| compound | space group | system | functional | remark | result |
|---|---|---|---|---|---|
| Pt (111), bare | - | reaction MoCl5 → MoCl4* + Cl* at a full inhibitor layer of 3-hexyne (bound by hexyne → C6H9* + ½ H2; 3.0 per nm²), less one molecule per cell,, at a gas pressure of 10 Pa, in a 1.67 nm² simulation cell | transition-state theory on r2SCAN+rVV10 | not checked against measurements; an unconfirmed saddle; with estimated vibrations | Arrhenius activation energy of the reaction from the adsorbed state (400 °C) 0.65 eV; log10 of the prefactor of the reaction from the adsorbed state in s⁻¹ (400 °C) 13.2; log10 of the rate constant of the reaction from the adsorbed state in s⁻¹ (400 °C) 8.4; log10 of the reverse rate constant in s⁻¹ (400 °C) 9.8; log10 of the forward rate per site in s⁻¹, ignoring the reverse reaction (400 °C) 4.1 |
| AlN | - | C_{N}, charge state -1, free-carrier scattering neglected, defect concentration 1 × 10²⁰ cm⁻³, directionally averaged | r2SCAN + T-matrix and Boltzmann transport | this method missed its lab check on dopants that give free carriers; the defect's scattering is probably a little low; the change in the bonds probably reaches beyond the atoms calculated | lattice thermal conductivity at 300 K (free paths limited by boundaries to 20 nm) 35.0 W/(m K); lattice thermal conductivity at 300 K (free paths limited by boundaries to 100 nm) 92.9 W/(m K); lattice thermal conductivity at 300 K (free paths limited by boundaries to 1000 nm) 197 W/(m K) |
| one Au atom on a free-standing graphene membrane with a H-terminated nanopore made by removing one six-membered ring, with 6 rim atoms bearing one H each | - | - | HSE06+rVV10 on r2SCAN+rVV10 geometries | the same calculation in r2SCAN+rVV10 missed its lab check | binding energy (at its deepest site, against the free atom, positive if bound) 0.63 eV; energy relative to the free atom (at the transition state for passing through) 1.06 eV; energy relative to an adatom on the pristine sheet (at its deepest site) -0.32 eV; energy relative to an adatom on the pristine sheet (at the transition state for passing through) 1.37 eV |
| SF4 adsorbed on bare α-Al2O3(0001) | - | coverage 0.73 per nm², intact | rev-vdW-DF2//r2SCAN+rVV10 | not checked against measurements; partly dissociated, with a bond stretched by over 18%; at best metastable, as a reacted form is lower in r2SCAN+rVV10 | adsorption energy (negative if bound) -1.84 eV |
| gas-phase reaction NbH5 + NH3 → NbH4(NH2) + H2 | - | - | transition-state theory on r2SCAN-D4//ωB97M-V | not checked against measurements; the reactants first form a complex; the barrier from the reactants' complex may be much higher; at the collision or kT/h limit | log10 of the rate per molecule in s⁻¹ under 100 Pa of the co-reactant (200 °C) 7.0; log10 of the rate per molecule in s⁻¹ under 100 Pa of the co-reactant (300 °C) 7.0; log10 of the rate per molecule in s⁻¹ under 100 Pa of the co-reactant (400 °C) 6.9 |
| AlNi | Pm-3m | C atoms randomly occupying interstitial sites, 6.1 per 100 host lattice sites, initially placed at the site picked by a machine-learned interatomic potential | LDA on PBEsol geometries | the interstitials may not be on their most stable site; many interstitials left their starting site | density of states at the Fermi level 0.36 states/(eV atom) |
| Mo (110), bare | - | tricarbonyl(trimethylenemethane)ruthenium adsorbed on a full inhibitor layer of acetylacetone (enol) (bound by Hacac → C5H7O2* + ½ H2; 3.3 per nm²), less one molecule per cell,, at a gas pressure of 10 Pa, in a 1.54 nm² simulation cell | transition-state theory on r2SCAN+rVV10 | not checked against measurements; it binds more strongly between the inhibitors; rates may be too high at low temperature; with estimated vibrations | log10 of the equilibrium fractional coverage by the intact molecule, ignoring reactions (250 °C) -7.9 |
| F-43m 3C-SiC with 1.56% B occupancy of the C site (7.6×10²⁰ cm⁻³) | - | periodic charge-neutral doping, pristine r2SCAN lattice constants, SOC not included | TASK on r2SCAN geometries | not checked against measurements; its carriers are neither clearly free nor bound | magnetic moment per dopant 0.96 μB; magnetic moment on B 0.15 μB; magnetic moment on B's neighbors 0.08 μB |
| amorphous SiO2 with 4.1×10¹⁴ OH/cm² | - | trimethylaluminium adsorbed on a full inhibitor layer of bis(dimethylamino)dimethylsilane (bound by SiMe2(NMe2)2 + H* → SiC4H12N* + C2H7N; 2.1 per nm²), less one molecule per cell,, at a gas pressure of 10 Pa, in a 1.45 nm² simulation cell | transition-state theory on r2SCAN+rVV10 | not checked against measurements; one patch of a glass that a learned potential made; the reference layer relaxed to a lower form; the slab has a lower form; with estimated vibrations | log10 of the equilibrium fractional coverage by the intact molecule, ignoring reactions (250 °C) -2.3 |
| elementary step CH3CH(CH3)C(CH3)CH3* + * → CH3C(CH3)C(CH3)CH3* + H* on Ru(10-15) | - | - | optB88-vdW//rev-vdW-DF2 | the same calculation in rev-vdW-DF2 missed its lab check | activation barrier from the adsorbed reactant 0.06 eV |
| neutral H atom interacting with a neutral Sc atom in vacuum | - | lowest-energy electronic solution found, classical scattering integral over the repulsive part of the pair potential, energy as ECM | scalar-relativistic ωB97M-V | not checked against measurements | momentum-transfer cross section (at 100 eV) 0.806 Å²; momentum-transfer cross section (at 300 eV) 0.353 Å²; momentum-transfer cross section (at 1000 eV) 0.106 Å²; momentum-transfer cross section (at 3000 eV) 0.0281 Å² |
| gaseous SiH3Me | - | name: methylsilane | binary-encounter-Bethe (BEB) theory on Hartree-Fock orbitals with an ωB97M-V threshold | not checked against measurements | total electron-impact ionization cross section at 100 eV 6.92 Å²; total electron-impact ionization cross section at 200 eV 5.26 Å²; total electron-impact ionization cross section at 500 eV 2.97 Å²; total electron-impact ionization cross section at 1000 eV 1.77 Å² |
| wurtzite Ga0.75Sc0.25N with B on 12.5% of the cation sites | - | stress-free, one quasi-random Ga30Sc12B6N48 cell | r2SCAN+rVV10 | - | volume per cation site 22.69 Å³; c/a ratio 1.551; mean internal parameter u 0.3844 |
| the gas-phase dissociative electron attachment e⁻ + InCpMe → InMe⁻ + Cp | - | - | ωB97M-V//ωB97X-D3(BJ) | not checked against measurements | thermochemical threshold energy at 0 K 1.05 eV |
| clean TiN(100) | - | surface Ti atom (bonded to 5 N, and to F of the adsorbate; 0.1 Å below the adsorbate-free surface's top heavy atom) beside reacted hexafluorobutadiene (split into C4F5 (on Ti) and F (on Ti)), surface coverage 0.86 nm⁻² | PBEsol ΔSCF on r2SCAN+rVV10 geometries | its lab check passed, but had no case like this; its calibration, in a metal, may not carry over; other products may be lower | core-level Ti 2p3/2 binding energy (from the Fermi level, calibrated to one measured line) 454.93 eV |
| dissociation of cyclic CH(SiH3)CHCHCHCH* into (Cp)* + SiH3* on Si-terminated TaSi2(10-12) | - | - | optB88-vdW//rev-vdW-DF2 | the same calculation in rev-vdW-DF2 missed its lab check; an adsorbed state has a lower form, perhaps behind a barrier | activation barrier from the adsorbed reactant 0.42 eV |